DFT results

crystal & space group & case & theory & remark & result \\
\hline
reaction RuH2(PF3)4(g) + 1/4 (CH3)3CNH2(g) → Ru(s) + 4 PF3(g) + CH4(g) + 1/4 NH3(g) & - & - & r2SCAN+rVV10//rev-vdW-DF2 & this method missed its lab check, putting depositions too far uphill & reaction energy (electronic) 2.46 eV; reaction Gibbs energy at 200 °C with all gaseous species at partial pressures of 1 bar -0.67 eV; reaction Gibbs energy at 300 °C with all gaseous species at partial pressures of 1 bar -1.28 eV; reaction Gibbs energy at 400 °C with all gaseous species at partial pressures of 1 bar -1.88 eV \\
IGZO & P2/m & technetium-for-gallium substitution, cation-ordered structure, total magnetic moment 3 μB for q = +1 and 4 μB for q = 0 & DD-r2SCAN & such barriers missed their lab check, and real ones can be far lower & classical barrier for electron capture at charge state +1 (configuration-coordinate diagram) 0.04 eV; Marcus-theory energy barrier to electron capture, initial charge +1 0.03 eV; classical hole capture barrier at charge 0 from the configuration coordinate diagram 0.66 eV; Marcus barrier for valence-band hole capture by the 0 charge state 0.49 eV \\
zinc blende AlN with O on 12.5% of the anion sites and compensating vacancies on 4.17% of the cation sites & - & stress-free, Al46N42O6 cell & HSE06 on r2SCAN+rVV10 geometries & not checked against measurements & valence band offset relative to the wurtzite phase (anion-aligned) 0.09 eV; conduction-band offset relative to the wurtzite phase, aligned at the anions -0.94 eV \\
surface reaction CH$_{3}$CCH$_{2}$(ads) + O(ads) → CH$_{3}$CCH(ads) + OH(ads) on Mo(110) & - & - & rev-vdW-DF2 & this method missed its lab check; a lower path, on which other bonds change too, may exist & transition-state energy relative to the separately adsorbed reactants 1.26 eV \\
monoclinic HfO2(001) between Ti3AlC(001) electrodes & - & C atom (bonded to 6 Ti at 2.02 to 2.21 Å; 3.0 Å from the defect's centre; 1.9 Å into the electrode from the electrode's outer plane) at interstitial O (4.1 Å into the electrode from the electrode's outer plane) in a stack & r2SCAN & one small model of the interface; the stack's own moments are left out & Bader atomic charge Q$_{B}$(C) in the electronic ground state -2.27 e \\
loss of the N(CH$_{3}$)$_{2}$ ligand from Ta(N(CH$_{3}$)$_{2}$)* to give Ta* + N(CH$_{3}$)$_{2}$* on the Al termination of Al$_{3}$Ta(110) & - & - & r2SCAN+rVV10//rev-vdW-DF2 & the same calculation in rev-vdW-DF2 missed its lab check; no saddle was found on the path & ΔE$_{max}$ of the proposed path vs. adsorbed reactant 0.75 eV \\
baddeleyite-type HfO$_{2}$ & - & $\mathrm{O_{i}}$, charge -1, spin 1/2, about C1 symmetry, nucleus: O with 3 Hf at 2.05 to 2.10 Å, 4.44 Å from the atom with the most spin & r2SCAN on HSE06 geometries & this charge is never the stable one & nuclear quadrupole coupling constant of ¹⁷O -0.69 MHz; spin density integrated over the atom's Voronoi cell 0.021 electrons \\
gas-phase reaction [Ga(OMe)]2 → 2 Ga(OMe) & - & - & r2SCAN-D4//PBE0-D3(BJ) & not checked against measurements & dissociation enthalpy ΔH at 298 K 126.2 kJ/mol \\
a-SiO$_{2}$ with an OH site density of 4.1 sites/nm² & - & H2O adsorbed on a full inhibitor layer of acetic acid (bound by AcOH + OH* → C2H3O2* + H2O; 3.4 per nm²), 1.45 nm² supercell, gas pressure 10 Pa & transition-state theory on ωB97M-V//r2SCAN+rVV10 & r2SCAN+rVV10 missed its lab check on layers' densities and losses; one patch of a glass that a learned potential made; the slab has a lower form & log10(equilibrium coverage) of the molecularly adsorbed species at 250 °C, as a fraction of sites and with reactions neglected -7.2 \\
CNC(CH2)NC* dissociation into CNCNC* and CH2* on Ni(111) & - & - & harmonic transition-state theory on optB88-vdW//rev-vdW-DF2 & the same calculation in rev-vdW-DF2 missed its lab check on barriers & log10 of the forward rate coefficient in s⁻¹ at 200 °C -7.3; log10 of the forward rate coefficient in s⁻¹ at 300 °C -3.9; log10 of the forward rate coefficient in s⁻¹ at 400 °C -1.4; log10 k$_{b}$ (s⁻¹ per site, unit coverages) at 300 °C 9.5 \\
Si-I & - & $\mathrm{As_{Si}}$–$\mathrm{N_{i}}$, charge +1, spin 1/2, about C1 symmetry, nucleus: Si with 4 Si at 2.33 to 2.36 Å, 3.72 Å from the atom with the most spin, the lower in isotropic coupling's size of 2 such & r2SCAN on HSE06 geometries & this charge is never the stable one; the isotropic part lacks core polarization & isotropic part of the ²⁹Si hyperfine tensor -24.3 MHz; anisotropic part b of the silicon-29 hyperfine interaction (where A∥ = a + 2b) -3.41 MHz \\
Mo(NH2)Cl5 adsorbed on Mo/N-terminated β-Mo2N(001) & - & - & RPBE//rev-vdW-DF2 & the same calculation in rev-vdW-DF2 missed its lab check & formation energy taking Mo(s), HCl(g), NH$_{3}$(g) and H$_{2}$(g) as the reference states -3.76 eV \\
amorphous Ga2O3 & - & O atom (neighbours Ga at 1.83 Å (which has 4 O), Ga at 1.85 Å (4 O), Ga at 2.10 Å (5 O); 3.38 Å from the defect) at an O vacancy holding one H (charge +1; as H on metal; the missing O was bonded to 3 Ga; nearest metals Ga at 1.8 Å, Ga at 1.9 Å, Ga at 2.4 Å, Ga at 3.3 Å and Ga at 3.6 Å) & r2SCAN ΔSCF & not checked against measurements; a learned potential made the glass; without the cell's charged background, about 0.2 eV higher per unit of positive charge & O 1s BE shift vs. mean O BE of the defect-free film 0.25 eV \\
2×1-reconstructed Si(001) with rebonded SB steps, otherwise H-terminated & - & reaction GeH4(g) → GeH3* + H* (dissociative adsorption; GeH3 goes to the Ge atom and H to the Si atom) at two neighbouring rebonded atoms at a step's foot (bare Si and bare Ge), 4.73 nm² surface cell & r2SCAN+rVV10 & this method missed its lab check on barriers & activation energy from the adsorbed state 0.10 eV; E$_{TS}$ relative to separated reactants -0.26 eV; reverse activation barrier E$_{a}$(rev) 2.14 eV \\
gas-phase dissociation WO2(OH)(OtBu) → WO(OH)(OtBu) + O & - & - & B2GP-PLYP-D3(BJ)//ωB97X-D3(BJ) & not checked against measurements & bond dissociation energy at 0 K 7.12 eV \\
clean Si(001)-2×1, with one As atom just under the site & - & reaction Si2H6(g) → Si2H5* + H* (dissociative adsorption) at the two atoms of one dimer (bare Si and bare Si), 2.36 nm² cell & r2SCAN+rVV10 & not checked against measurements & E$_{ads}$ before reaction (negative = bound) -0.58 eV; reaction energy from separated reactants to product -2.37 eV \\
clean Cu(111) & - & reaction Hf(OtBu)4 → Hf(OtBu)3* + OtBu* (Hf(OtBu)4 = tetrakis(tert-butoxo)hafnium) at a full inhibitor layer of butanethiol (bound by BuSH → C4H9S* + ½ H2; 6.1 per nm²), less one molecule per cell,, 1.48 nm² supercell, gas pressure 10 Pa & transition-state theory on rev-vdW-DF2//r2SCAN+rVV10 & not checked against measurements; a surface atom is drawn up, over an unknown barrier; from a constrained structure, not a true saddle; with estimated vibrations & log10(k/s⁻¹) from the adsorbed state at 250 °C -30.8 \\
β-Si$_{3}$N$_{4}$(0001) with surface densities of 6.0 nm⁻² for NH$_{2}$ and 6.0 nm⁻² for NH & - & band of the N-H stretch of weakly hydrogen-bonded NH bonded to two Si (mixed with the antisymmetric N-H stretch of NH2 bonded to Hf and Si; one mode per cell) at the reacting site after the step N-H* + Hf(NMe2)4 → N-Hf(NMe2)3* + HNMe2, cell area 1.5 nm² & rev-vdW-DF2 & not checked against measurements; the product may have lower forms & surface-normal component of the infrared intensity per cell 2.3 km/mol \\